crystal	functional	remark	ΔE$_{c}$ (film relative to the substrate) [eV]
I$\bar{4}$2d CuInSe$_{2}$ (110) on F$\bar{4}$3m AlAs (110)	DFT-HSE06	this method missed its lab check	-1.06
F-43m CdSe(110) on F-43m GaSb(110)	r²SCAN+rVV10 with HSE06 band edges	this method missed its lab check	-0.64
F$\bar{4}$3m ZnTe (110) on F$\bar{4}$3m AlSb (110)	r²SCAN+rVV10 with dielectric-dependent hybrid r²SCAN band edges	this method missed its lab check	0.15
Fd$\bar{3}$m Ge (110) on F$\bar{4}$3m BeTe (110)	r²SCAN+rVV10 with dielectric-dependent hybrid r²SCAN band edges	this method missed its lab check	-0.92